DFT results

Formula	System	Theory	Remark	Result
interstitial fluorine in low-density amorphous InGaZnO₄ (5.53 g/cm³)	at a site where it rests at charge -1 as a fluoride ion, with F bonded to Zn at 1.98 Å, In at 2.09 Å, Fermi level at the conduction band minimum, against ½F2	r²SCAN	a learned potential made the glass; not checked against measurements; one site in one model	formation energy of the defect in the -1 charge state -3.63 eV
Mo(PF₂)₂(PF₃)₂ on the (110) surface of molybdenum	-	optB88-vdW//rev-vdW-DF2	the same calculation in rev-vdW-DF2 missed its lab check; some starts fell apart, so it may be short-lived	ΔEf [Mo(s), HF(g), PH₃(g), H₂(g) reference] -10.40 eV
cyclo[C(CC)CCC(CH)CHCH] adsorbed on Ru(10-15)	-	rev-vdW-DF2	this method missed its lab check	ΔEf [CH₄(g)/H₂(g) reference] 8.96 eV